First-principles data

1. Si(111), with one H on each top Si atom, etch step (*Si)SiCl3 + Cl(g) → *Si• + SiCl4(g) (Cl• breaking the last Si-Si back bond), 1.15 nm² cell: rev-vdW-DF2//r2SCAN+rVV10 (remark: not checked against measurements; without the halogen atom's spin-orbit coupling) pre-reaction adsorption energy, negative for a bound state -0.44 eV, ΔE (separated reactants → separated products) -1.50 eV, reaction energy to the adsorbed products, referenced to the separated reactants, excluding desorption -1.85 eV